Cd2GeSe4 [I-42m] was studied in r2SCAN meta-GGA, where its second-order elastic constant C13 equals 27.14 GPa, its second-order elastic constant C33 equals 39.24 GPa, its second-order elastic constant C44 equals 21.14 GPa, its Poisson's ratio (Voigt–Reuss–Hill average) equals 0.307, its longitudinal sound speed in the polycrystalline material equals 3.081 km/s and its transverse sound velocity vt of the polycrystalline aggregate equals 1.625 km/s. Ag9Cu3Sn4 [Pm] (-4.5% biaxial strain in the (010) plane) was studied in r2SCAN meta-GGA, where its density of states within about 0.4 eV of the Fermi energy equals 0.257 states/eV per atom and its ⟨σ∥⟩ (tension positive) equals -6.892 GPa. NaBaHgBi [F-43m] was studied in PET-OMAD-S (machine-learned potential), where its isotropic shear modulus μ (Hill approximation) equals 11.74 GPa, its Hill-averaged Young's modulus equals 30.63 GPa, its second-order elastic constant C11 equals 45.35 GPa, its second-order elastic constant C12 equals 16.48 GPa, its second-order elastic constant C44 equals 10.22 GPa and its Poisson's ratio (Voigt–Reuss–Hill average) equals 0.304. Within OFR2, RbPbRhF6 [F-43m] (at 2 GPa) is found to have an effective mass of electrons of 0.84 m_e. Within r2SCAN meta-GGA, CaZn [Cmcm] (remark: doubtful) is found to have a ⟨vF⟩ of 4.944 10⁵ m/s. Within r2SCAN meta-GGA, Mn2Al [I4/mmm] (-1% biaxial strain in the (110) plane) is found to have a lattice strain perpendicular to the (110) planes of 0.617 %. Within r2SCAN meta-GGA, Ga7AlAs2Sb6 [Pm] (+1.6% biaxial strain in the (001) plane) is found to have a maximum first-shell bond length around antimony of 2.699 Å and a lattice strain perpendicular to the (001) planes of -1.382 %. Within r2SCAN meta-GGA, CsCl-type ruthenium aluminide (+3% shear strain between [001] and [110]) is found to have an average nearest-neighbour interatomic distance of 2.546 Å, a d_min(Ru–first shell) of 2.546 Å and a maximum first-shell bond length around ruthenium of 2.619 Å. LaCoZn6 [P4/mmm] was studied in DFT-LDA (remark: not the ground state; doubtful), where its total magnetic moment per atom equals 0.06 μ_B/atom. Within GGA-PBEsol, V2Ir5Mn [Amm2] (on the lattice of Ta2Ir5Mn) is found to have a density of states within about 0.2 eV of the Fermi energy of 0.711 states/eV per atom, a spin polarization P close to the Fermi level of -26.37 % and a maximum spin magnetic moment on a single atom of 2.469 μB. Within HISS, CaRuPb2O6 [R3] (R3 order with 71% unlike pairs) is found to have a maximum spin magnetic moment on a single atom of 1.864 μB. Within r2SCAN meta-GGA, GaSb3P3As [Pm] (remark: doubtful: it relaxed to a cell whose proportions differ from the given one's by over 8%) is found to have an enthalpy of formation of 0.05 eV per atom.